How well do first-principles methods describe double perovskite Ca2LaRuO6?

Néel temperature. Measurements give 11.5 K (double perovskite). Calculations give 25 K with r2SCAN.